Computed values

Crystal & Space group & Case & Method & Result & experimental value \\
\hline
L10 IrV & - & niobium-for-vanadium substitution (Nb_V), 1 in 16 & DFT (PBEsol) & electronic DOS in a window of about ±0.4 eV centered on the Fermi energy 1.037 states/eV per atom & - \\
corundum-type V2O3 & R-3c & - & DFT (r2SCAN) & electronic DOS in a window of about ±0.4 eV centered on the Fermi energy 0.479 states/eV per atom; spin polarization ratio near the Fermi energy 99.14 %; highest spin magnetic moment among all atomic sites 1.660 μB & ordered moment = 1.2 μB (for V) \\
InMg8 & No. 139 & neutral boron in an interstitial position (B_i), 27-atom cell & DFT (r2SCAN) & electronic DOS in a window of about ±0.4 eV centered on the Fermi energy 0.338 states/eV per atom & - \\
ordered Ba0.75Sr0.25Mg2 & No. 156 & neutral strontium antisite on the barium site (SrBa) (next to 1 Ba, 12 Mg and 3 Sr), 36-atom cell & hybrid DFT (HSE06) & electronic DOS in a window of about ±0.4 eV centered on the Fermi energy 0.672 states/eV per atom & - \\
Ta4B3Sn & No. 194 & neutral vacancy on the tantalum sublattice (VTa) (3-fold site), 48-atom cell & HSE03 & electronic DOS in a window of about ±0.4 eV centered on the Fermi energy 0.219 states/eV per atom & - \\
pašavaite (Pb2Pd3Te2) & - & molybdenum-for-palladium substitution (MoPd) (9-fold site), 1 in 12 & DFT (r2SCAN) & electronic DOS in a window of about ±0.4 eV centered on the Fermi energy 0.415 states/eV per atom & - \\
MgVF6 & R-3 & neutral F interstitial, 32-atom cell & DFT (r2SCAN) & electronic DOS in a window of about ±0.4 eV centered on the Fermi energy 0.195 states/eV per atom; spin polarization ratio near the Fermi energy 88.97 %; net spin magnetic moment per cell 3 μB; highest spin magnetic moment among all atomic sites 0.802 μB & - \\
AlZn3Pt4La2 & No. 115 & neutral zinc antisite on the lanthanum site (ZnLa), 30-atom cell & DFT (r2SCAN) & electronic DOS in a window of about ±0.4 eV centered on the Fermi energy 0.500 states/eV per atom & - \\
Y2Ir3PtSi4 & P-4m2 & neutral Y vacancy, 30-atom cell & DFT (PBEsol) & electronic DOS in a window of about ±0.4 eV centered on the Fermi energy 0.489 states/eV per atom & - \\
Al2ZnHf & No. 123 & - & DFT (PBEsol) & electronic DOS in a window of about ±0.4 eV centered on the Fermi energy 0.259 states/eV per atom & - \\
Co7Ti4Ge3Si3 & No. 160 & neutral germanium antisite on the cobalt site (GeCo) (6-fold site), 34-atom cell & DFT (r2SCAN) & electronic DOS in a window of about ±0.4 eV centered on the Fermi energy 0.731 states/eV per atom & - \\
Mo3V3B4 & No. 5 & zirconium-for-vanadium substitution (Zr_V) (12-fold site), 1 in 9 & DFT (PBEsol) & electronic DOS in a window of about ±0.4 eV centered on the Fermi energy 0.449 states/eV per atom & - \\
CuCaO2 & No. 123 & indium-for-calcium substitution (InCa), 1 in 8 & DFT (LDA) & electronic DOS in a window of about ±0.4 eV centered on the Fermi energy 0.168 states/eV per atom & - \\
CrTiC & No. 189 & phosphorus-for-carbon substitution (PC) (9-fold site), 1 in 9 & DFT (r2SCAN) & electronic DOS in a window of about ±0.4 eV centered on the Fermi energy 0.435 states/eV per atom; spin polarization ratio near the Fermi energy -58.08 %; net spin magnetic moment per cell 10.47 μB; highest spin magnetic moment among all atomic sites 1.531 μB & - \\
Ca3La5 & P4/mmm & neutral Ca vacancy (next to 12 Ca), 32-atom cell & DFT (r2SCAN) & electronic DOS in a window of about ±0.4 eV centered on the Fermi energy 1.455 states/eV per atom & - \\
ordered Hf0.5Ti0.5Se1.5Te0.5 & No. 156 & bismuth-for-tellurium substitution (BiTe), 1 in 4 & HSE06+D3(BJ) & electronic DOS in a window of about ±0.4 eV centered on the Fermi energy 0.287 states/eV per atom & - \\